rev-vdW-DF2 run on Al(CH3CH(CH2)CH3)I adsorbed on Al/Cu-terminated θ-CuAl2(101) finished: q_ads (Bader) = 0.19 e, ΔWF on adsorption, 1.41 nm² per adsorbate = -0.15 eV, harmonic ν_max of the adsorbate = 3000 cm⁻¹
rev-vdW-DF2 run on O2 adsorbed at Ru(0001) with 1.9 nm⁻² of pre-adsorbed Me-amd, 1.59 nm² cell, Me-amd: N,N'-dimethylacetamidinate (remark: an adsorbed state may be short-lived; only a state on top of the layer, and a chemisorbed one may have been missed) finished: q_ads (Bader) = -0.33 e, Δφ on adsorption = 0.74 eV, harmonic ν_max of the adsorbate = 1296 cm⁻¹
rev-vdW-DF2 run on CH3CHI on F-precovered Mo(110) (10.7 F/nm²), A = 1.12 nm² (remark: the layer rearranges into a higher form than its reference, and a lower one may exist; an adsorbed state may be short-lived; the layer has a lower arrangement that the search missed) finished: q_ads (Bader) = -0.23 e, Δφ on adsorption = -0.64 eV, harmonic ν_max of the adsorbate = 3044 cm⁻¹
rev-vdW-DF2 run on NiCl2 adsorbed on Ni/Si-terminated NiSi(111) precovered with 5.2 CH3 per nm², 1.16 nm² cell (remark: the layer rearranges into a higher form than its reference, and a lower one may exist; it may split as it lands) finished: q_ads (Bader) = -1.15 e, Δφ on adsorption = 0.30 eV, harmonic ν_max of the adsorbate = 298 cm⁻¹
rev-vdW-DF2 run on Ta(N(CH3)2)2 adsorbed on Al-terminated Al3Ta(110) precovered with 17.2 Al per nm², A = 1.4 nm² finished: q_ads (Bader) = -0.62 e, Δφ on adsorption = -0.79 eV, harmonic ν_max of the adsorbate = 3009 cm⁻¹
rev-vdW-DF2 run on adsorbed RuHF4 on Al/Ru-terminated RuAl(110) finished: q_ads (Bader) = -1.81 e, ΔWF on adsorption, 1.01 nm² per adsorbate = 1.32 eV, harmonic ν_max of the adsorbate = 1524 cm⁻¹
rev-vdW-DF2 run on CH3C(O)2CHC(CH2)O adsorbed on Ir(100) finished: q_ads (Bader) = -1.29 e, ΔWF on adsorption, 1.19 nm² per adsorbate = -0.77 eV, harmonic ν_max of the adsorbate = 3078 cm⁻¹
r2SCAN+rVV10 run on HBr adsorbed on β-Si3N4(10-10) with 4.5 NH2 and 4.5 NH per nm², coverage 0.76 per nm², intact (remark: at best metastable, as a reacted form is lower in r2SCAN+rVV10) finished: adsorbate net charge from Bader analysis = 0.00 e, adsorption-induced vacuum level shift = -0.14 eV
rev-vdW-DF2 run on SiHI2 adsorbed on the Si-terminated NbSi2(10-12) surface pre-covered by 16.3 F nm⁻², A = 1.53 nm² (remark: the surface itself rearranges; the layer rearranges into a lower form than its reference; the layer has a lower arrangement that the search missed; may include a further rebuilding of the surface) finished: q_ads (Bader) = 0.25 e, Δφ on adsorption = -0.30 eV, harmonic ν_max of the adsorbate = 2211 cm⁻¹
rev-vdW-DF2 run on atomic I on the (100) facet of CoSi terminated by both Co and Si, precovered with 20.5 Co per square nanometre, A = 1.17 nm² finished: q_ads (Bader) = -0.23 e, Δφ on adsorption = -0.21 eV, harmonic ν_max of the adsorbate = 102 cm⁻¹
rev-vdW-DF2 run on HCO on F-precovered Rh(111) (11.9 F/nm²), A = 1.01 nm² (remark: an adsorbed state may be short-lived) finished: q_ads (Bader) = 0.10 e, Δφ on adsorption = -0.38 eV, harmonic ν_max of the adsorbate = 2919 cm⁻¹
rev-vdW-DF2 run on H2* on Al-terminated Al3Ti(110) precovered with 17.1 Al*/nm², A = 1.4 nm² finished: q_ads (Bader) = -0.02 e, Δφ on adsorption = -0.02 eV, harmonic ν_max of the adsorbate = 4275 cm⁻¹
rev-vdW-DF2 run on SiCl2SiCl3 adsorbed on Si/Ti-terminated C54-TiSi2(131) (axes a < b < c) (remark: some starts fell apart, so it may be short-lived) finished: q_ads (Bader) = -0.82 e, ΔWF on adsorption, 1.11 nm² per adsorbate = 0.59 eV, harmonic ν_max of the adsorbate = 548 cm⁻¹
rev-vdW-DF2 run on CH3CH2CH adsorbed on Si/Ti-terminated Ti5Si3(0001) (remark: the program warned about an electronic state) finished: q_ads (Bader) = -0.89 e, ΔWF on adsorption, 1.44 nm² per adsorbate = -0.39 eV, harmonic ν_max of the adsorbate = 3015 cm⁻¹
r2SCAN+rVV10 run on Ta(NtBu)(NEt2)3 adsorbed on chlorinated rutile TiO2(110), with 2.6 terminal Cl and 2.6 bridging Cl per nm², coverage 0.44 per nm², intact (remark: the gap nearly closes, so it's sensitive to the cell and method) finished: adsorbate net charge from Bader analysis = 0.56 e, adsorption-induced vacuum level shift = -1.42 eV, unsigned net spin moment of the adsorbate by Hirshfeld population analysis = 0.56 Bohr magnetons
rev-vdW-DF2 run on SiCl3/SiCl-covered δ-Ni2Si(100) (b < a < c, Ni-terminated, 5.7 SiCl/nm²), A = 1.05 nm² (remark: the layer rearranges into a higher form than its reference, and a lower one may exist) finished: q_ads (Bader) = -0.13 e, Δφ on adsorption = 0.14 eV, harmonic ν_max of the adsorbate = 497 cm⁻¹